Computed values

- Pt4AgTiCu4 (space group Pmmm), -3% biaxial strain in the (100) plane: r2SCAN meta-GGA distance from platinum to the furthest atom in its first coordination sphere 2.951 Å, relative change in the (100) interplanar spacing 4.575 %
- ZrSc2Pt3Pd3In3 (space group Imm2), -1% biaxial strain in the (100) plane: r2SCAN meta-GGA distance from platinum to the furthest atom in its first coordination sphere 2.864 Å, relative change in the (100) interplanar spacing 1.004 %
- Pt2SSe3 (space group Cm), at 6 GPa: r2SCAN+D3(BJ) distance from platinum to the furthest atom in its first coordination sphere 2.500 Å, volumetric strain -11.33 %
- Nb2PtAl3 (space group Cmmm): r2SCAN meta-GGA distance from platinum to the furthest atom in its first coordination sphere 2.964 Å